When a surface Ru atom (bonded to 9 Ru, and to C of the adsorbate; level with the adsorbate-free surface's top heavy atom; one of 3 alike) beside intact adsorbed benzene on Ru(0001) (clean surface) (coverage 0.99 × 10¹⁴ cm⁻²) is calculated with r2SCAN+rVV10, the shortest bond length Ru-Ru is 2.60 Å, the longest bond length Ru-Ru is 2.76 Å and the bond length Ru-C (to the adsorbate) is 2.15 Å.